Computed values

compound, symmetry, functional, result
NpO(PO4), Pnma, r2SCAN+U, nearest neighbours (P–O) 1.53 Å; nearest neighbours (Np–O) 2.04 Å
Hf2Ga, P63/mmc, r2SCAN meta-GGA, colour CIELAB (L*) 75; colour CIELAB (a*) 1; colour CIELAB (b*) -2; colour CIELAB (C*) 2
MgVSiO5, Cc, r2SCAN+U, "electrons per atom (filled shells, V 3d) 2.9; band centre from the valence band top (filled shells, V 3d) -3.61 eV; electrons per atom (filled shells, Si 3p) 0.9; band centre from the valence band top (filled shells, Si 3p) -5.62 eV; electrons per atom (filled shells, O 2p) 5.1; band centre from the valence band top (filled shells, O 2p) -4.02 eV"
Ca3Pt2Ga9, Immm, r2SCAN meta-GGA, mean Bader basin volume (Ca) 13.6 Å³; mean Bader basin volume (Pt) 24.9 Å³; mean Bader basin volume (Ga) 19.1 Å³
La5AgSn3, P63/mcm, r2SCAN meta-GGA, log moment slope with log volume 0.14; hydrostatic bulk modulus 51.3 GPa
BaFeAm2S5, I4/mcm, r2SCAN meta-GGA, calculated band gap 0.0 eV
SbTe3, P4/mmm, r2SCAN+rVV10, mean Bader basin volume (Sb) 29.3 Å³; mean Bader basin volume (Te) 32.0 Å³
Sn3GeSe4, Pm, r2SCAN+rVV10, electron mass within layers 0.23 m_e; electron density of states mass 0.51 m_e; effective density of conduction states at 300 K 9.2e+18 per cm³; distance to the next conduction band 0.56 eV; hole mass 0.36 m_e; hole mass within layers 0.26 m_e
Sc8AsP3Te4, R-3m, r2SCAN meta-GGA, colour CIELAB (L*) 64; colour CIELAB (a*) 2; colour CIELAB (b*) 1; colour CIELAB (C*) 2
Zr2Pd2AlBi, I-42d, r2SCAN meta-GGA, nearest neighbours (Zr–Pd) 2.65 Å; nearest neighbours (Pd–Al) 2.68 Å; nearest neighbours (Pd–Bi) 2.81 Å
Cs2RbH3, P-3m1, r2SCAN+rVV10, hole mass (in the ab plane) 0.94 m_e; hole mass (along c) 0.74 m_e
CoPt12Sn3, P4/mmm, r2SCAN meta-GGA, formation energy -0.3 eV per atom